First-principles data

## Y5Pd4Ga (space group P4/mmm), neutral Y vacancy (site 1 of 3), 40-atom cell
SG4 results
density of states within about 0.4 eV of the Fermi level: 0.615 states/eV per atom

## SnIn2GeP4 (space group Fmm2), neutral Ge vacancy, 32-atom cell
SOGGA results
density of states within about 0.4 eV of the Fermi level: 0.158 states/eV per atom